First-principles data

| Crystal | Symmetry | Method | Calculated least direct gap [eV] |
|---|---|---|---|
| PdSi2Se5 | Amm2 | HSE06 hybrid DFT | 2.25 |